First-principles data

Calculations on the (101) surface of CaSc2In3 (space group P4/mmm) (13.6 Å film) with HSE12s yield a vacuum work function of 3.51 eV.
Calculations on copper at the cobalt position in Heusler NbCo₂Al (dopant: Cu, 6.25%) with DFT-r2SCAN yield a near-Fermi-level density of states (DOS, window half-width ≈ 0.4 eV) of 0.272 states/eV per atom, a spin polarisation near the Fermi level of 33.52 %, a total spin magnetic moment of the cell of 16.43 μB and a largest local magnetic moment (spin contribution) of 1.296 μB.
With DFT-r2SCAN, we obtain for neutral antisite aluminum on the arsenic sublattice in Al1 As1 B4 N4 (space group I4̄m2) (simulation box of 50 atoms) a mean radial displacement of the defect's first coordination shell (positive outward) of 0.057 Å and a greatest distance moved by any host atom of 0.161 Å.
Calculations on the NiAs-type cobalt(II) sulfide(101̄0) surface (14.3 Å slab) with DFT-r2SCAN yield a vacuum work function of 5.28 eV. Measurements on CoS (P63/mmc) find a work function of 4.21 eV (powder, UPS).
Calculations on indium at the cobalt position (site 2 of 2) in Co₃B₂O₆ kotoite (1 in every 12 substituted) with r2SCAN+rVV10 (remark: not the ground state) yield a total spin magnetic moment of the cell of 32 μB and a largest local magnetic moment (spin contribution) of 2.656 μB.
Calculations on In2PAs (space group P-6m2) with DFT-HSE06 yield a near-Fermi-level density of states (DOS, window half-width ≈ 0.2 eV) of 0.269 states/eV per atom and a Fermi velocity averaged over the Fermi surface of 8.517 10⁵ m/s.
With HISS, we obtain for bcc gold a near-Fermi-level density of states (DOS, window half-width ≈ 0.2 eV) of 0.227 states/eV per atom and a Fermi velocity averaged over the Fermi surface of 17.28 10⁵ m/s.
With vdW-DF-cx, we obtain for the (110) surface of BaLa3 (space group P4/mmm) (10.5 Å film) (remark: doubtful: it includes the strain energy of another functional's geometry) a surface energy σ of 0.89 J/m².
Calculations on an ultrathin sheet of Mo3 S4 Se4 Ta1 with DFT-PBEsol yield a near-Fermi-level density of states (DOS, window half-width ≈ 0.4 eV) of 0.338 states/eV per atom.
With HSE12s+SOC, we obtain for Ba1 Ca1 O6 Sr1 Tc1 (space group I4̄) a theoretical energy gap of 0.00 eV.
Calculations on a neutral Au-on-Hf antisite in HfAuZn4 (space group P6/mmm) (36-atom cell, from the pure elements) with DFT-r2SCAN yield a ΔEf of 1.45 eV.
With DFT-PBEsol, we obtain for Nb1 Pd12 Ta1 Zn2 (space group I4/mmm) a volume of 14.6 A^3/atom.